Relaxed structures from a DFT study of Ca on Y's site next to Hf on Y's site in Y2O3 (Ia-3); on the Y site with 6 O at a mean 2.28 Å and the Y site with 6 O at a mean 2.28 Å

They can include metastable forms, forms that only their symmetry keeps from distorting, and reference structures, such as a clean host or a free molecule. Many lattices were held, and may come from another functional. Learned potentials proposed many of the starting structures, and made any amorphous part.

A supercell with the defect (1 Ca, 1 Hf, 96 O and 62 Y atoms, charge -1, net moment 1 μB), relaxed in HSE06:
160
Lattice="0 -10.6089 -10.6089 -10.6089 10.6089 0 10.6089 0 -10.6089" pbc="T T T"
Y 0.006 -0.004 -21.199
O 6.784 -6.681 -20.165
O 9.57 -9.12 -19.812
O 1.391 -1.063 -19.717
Y 7.613 -5.309 -18.567
Y -2.306 -0.016 -18.555
Y 5.304 -2.653 -18.227
Y -0.004 2.652 -18.213
O 9.23 -6.348 -17.402
O 3.927 -4.264 -17.413
O 1.381 1.046 -17.406
O 6.352 -6.806 -17.294
O 1.067 -3.842 -17.298
O -1.012 -1.49 -17.291
O 6.783 -3.938 -16.96
O 3.8 -1.392 -16.976
O -1.489 1.379 -16.948
Y 7.953 -7.621 -15.901
Y 0.011 -5.293 -15.894
Y 5.298 -5.317 -15.936
Y 2.659 -3.004 -15.914
Y -2.666 -2.296 -15.921
Y 0.001 0 -15.914
Y 5.283 -0.008 -15.918
Y 2.648 2.304 -15.916
Y 0 5.302 -15.91
O 3.728 -6.754 -14.969
O 9.112 -3.95 -14.872
O -1.468 -3.901 -14.878
O 1.503 -1.379 -14.869
O -3.776 1.417 -14.813
O 3.841 -9.46 -14.498
O 4.266 -3.844 -14.54
O -4.201 -1.534 -14.5
O 6.344 -1.484 -14.546
O 1.038 1.497 -14.53
O -1.052 3.812 -14.525
O 6.651 -6.333 -14.425
O 1.393 -4.241 -14.422
O -1.36 -1.03 -14.422
O 3.896 1.041 -14.428
Y 5.304 -7.984 -13.639
Y 0.002 -2.641 -13.612
Y -2.298 -5.285 -13.264
Y 2.985 -5.318 -13.265
Y -3.006 -0.005 -13.28
Y 2.3 0.003 -13.26
Y 7.662 0.079 -13.323
Y -2.312 5.303 -13.26
Y -0.086 -8.01 -12.967
Y -5.287 -2.644 -12.928
Y 5.32 -2.639 -12.919
Y -0.007 2.651 -12.909
O 1.369 -6.34 -12.107
O -3.922 -4.252 -12.092
O 6.684 -4.257 -12.1
O -6.677 -1.022 -12.127
O 3.925 -1.042 -12.106
O -1.382 1.045 -12.093
O 1.377 4.262 -12.093
O 4.249 -6.792 -12.025
O -1.042 -3.807 -11.988
O 1.047 -1.486 -11.981
O -4.281 1.494 -11.989
O 6.355 1.506 -11.999
O 4.253 3.821 -11.988
O -1.045 6.782 -11.981
O 1.47 -9.232 -11.687
O -1.501 -6.695 -11.659
O 3.805 -3.925 -11.663
O 6.8 -1.376 -11.655
O 1.49 1.385 -11.65
O -3.816 -1.376 -11.629
O -1.494 3.921 -11.648
Y 2.633 -7.609 -10.636
Y 0.002 -5.312 -10.621
Y 5.303 -5.306 -10.615
Y -2.65 -2.997 -10.605
Y -7.954 -2.307 -10.616
Y 2.659 -2.299 -10.606
Y -5.304 0.004 -10.612
Y -0.003 0.003 -10.61
Y 5.32 -0.001 -10.62
Y -2.658 2.299 -10.613
Y 7.957 2.295 -10.591
Y 2.657 3.002 -10.611
Y -0.004 5.302 -10.601
Y -2.658 7.615 -10.605
O 1.488 -3.913 -9.56
O -1.482 -1.381 -9.562
O -6.808 1.382 -9.577
O 3.819 1.387 -9.558
O -3.818 3.92 -9.567
O 1.504 6.673 -9.562
O -1.478 9.215 -9.551
O 1.042 -6.795 -9.233
O -4.258 -3.816 -9.228
O -6.347 -1.491 -9.24
O 4.261 -1.479 -9.244
O -1.03 1.497 -9.238
O 1.057 3.812 -9.204
O -4.261 6.778 -9.23
O -1.379 -4.256 -9.112
O 1.376 -1.018 -9.099
O -3.928 1.046 -9.123
O 6.675 1.051 -9.104
O -6.691 4.258 -9.136
O 3.928 4.27 -9.127
O -1.376 6.338 -9.11
Y 0 -2.64 -8.286
Y -5.304 2.656 -8.3
Y 5.289 2.663 -8.3
Y 0.005 7.948 -8.299
Y 2.305 -5.303 -7.957
Y -7.612 0.002 -7.964
Y -2.309 -0.005 -7.961
Y 2.318 5.29 -7.952
Y 2.988 0.006 -7.933
Y -2.995 5.284 -7.937
Y 0.009 2.64 -7.598
Y -5.309 7.966 -7.607
O -3.888 9.502 -6.852
O -3.933 -1.055 -6.803
O -1.333 4.252 -6.783
O -6.689 6.329 -6.785
O 1.038 -3.816 -6.681
O -1.053 -1.467 -6.665
O 1.422 1.102 -6.68
O -6.365 1.487 -6.695
O 4.091 1.653 -6.651
O -4.245 3.796 -6.68
O 3.763 -1.4 -6.416
O -1.495 1.388 -6.428
O 1.585 3.844 -6.268
O -9.119 3.925 -6.35
O -3.81 6.663 -6.343
Y -2.655 -2.318 -5.301
Hf 2.67 2.287 -5.305
Y -5.291 5.291 -5.309
Y -7.958 7.635 -5.314
Ca -5.295 10.601 -5.316
Y -0.088 0.083 -5.207
Y -2.587 2.944 -5.222
O -3.918 1.387 -4.308
O -6.798 3.923 -4.259
O 1.471 -1.345 -4.236
O 1.202 1.619 -3.992
O -1.008 3.922 -3.908
O -6.352 6.797 -3.927
O -1.396 -1.132 -3.792
O -3.912 4.252 -3.798
O -9.229 6.35 -3.816
Y 0.006 -2.66 -2.99
Y -5.315 2.651 -3.009
Y 2.326 0.017 -2.665
Y -7.607 5.313 -2.659
O -1.392 1.003 -1.381
O -9.553 9.117 -1.373
O -6.794 6.689 -1.048
Y -5.3 5.309 -0.009
